Calculated properties

At the HSEsol level, a sheet of MoSe2 shows a calculated bandgap energy of 1.95 eV.
According to DFT-PBE, Ga4Al4N7As (space group #6) (-0.8% uniaxial strain along [100]) has an a of 5.644 Å, a unit-cell parameter b of 3.255 Å, a lattice constant c of 10.98 Å, a theoretical density of 4.677 g/cm³, a mean nearest-neighbour distance of 1.958 Å and a distance from nitrogen to the closest atom in its first coordination shell of 1.864 Å.
In the lab, unstrained Ni3Mn (Cu3Au type, Pm-3m) shows a saturation moment per atom of 1.1 μB (0 K, ordered). According to DFT-PBEsol, L12 Ni3Mn (space group #221) (-1% biaxial strain in the (111) plane) has a magnetic moment per atom of 1.12 μB/atom.
At the DFT-PBEsol level, CdZnTe2 (space group #115) (+2.4% biaxial strain in the (110) plane, other dimensions held) shows a harmonic mean of the directional hole effective masses of 0.133 m₀, a strain energy Es of 10.39 meV atom⁻¹ and a direction-averaged in-plane stress σip (positive for tension) of 2.127 GPa.
According to DFT-PBE, LiNbS3 (space group #161) has an a of 6.319 Å, a lattice constant c of 17.02 Å, a theoretical density of 3.319 g/cm³ and a mean nearest-neighbour distance of 2.362 Å.
According to SevenNet-0 (machine-learned potential), CaTe3 (space group #123) (remark: without LO-TO splitting) has a highest optical phonon frequency at Γ of 150 1/cm.
According to DFT-PBE, In5P4As (space group #44) has an incompressibility of 57 GPa.
At the SevenNet-l3i5+D3(BJ) (machine-learned potential) level, Ga2SiO5 (space group #58) shows an arithmetic mean of the Voigt and Reuss shear moduli of 64.78 GPa, a Hill-averaged Young's modulus of 166.3 GPa, a ν_VRH of 0.284, a longitudinal acoustic velocity (polycrystalline average) of 7.039 km/s, an isotropic aggregate VS of 3.867 km/s and a θD^el of 562.8 K.
According to DFT-r2SCAN, Ba2ZrSnO6 (space group #123) has a formation energy from the elements of -3.09 eV/atom.
According to r2SCAN+D3(BJ)-ATM, CO2 (space group P3221) (at 9 GPa) has a calculated minimum direct band gap of 7.447 eV.
According to SevenNet-l3i5 (machine-learned potential), MnCoPdNi (space group #25) (remark: doubtful: it relaxed to a cell whose proportions differ from the given one's by over 8%) has a mean atomic volume of 12.2 Å^3/atom.
At the DFT-PBE level, 4H-Au (space group P63/mmc) shows a DOS near EF (about ±0.2 eV) of 0.292 states/eV per atom.
At the DFT-PBEsol level, GaAlAs2 (space group #156) (+1.5% biaxial strain in the (0001) plane) shows a me* of 0.06 m₀.
At the DFT-PBEsol level, fluorite-type cobalt disilicide (space group #225) (+1.6% biaxial strain in the (001) plane, other dimensions held) shows a DOS near EF (about ±0.2 eV) of 0.353 states/eV per atom, a mean Fermi speed of 7.288 10⁵ m/s, a strain energy Es of 8.067 meV atom⁻¹ and a direction-averaged in-plane stress σip (positive for tension) of 6.189 GPa.
According to DFT-PBE, RbKNb2O6 (space group #38) has a mean atomic volume of 13.9 Å^3/atom.
Measurements on unstrained SiO2 (phase not stated) find a band gap of 9.0 eV (300 K). According to HSE06@PBE, orthorhombic tridymite (silicon(IV) oxide) (space group #20) (+2.4% biaxial strain in the (001) plane, other dimensions held) has a calculated bandgap energy of 7.25 eV.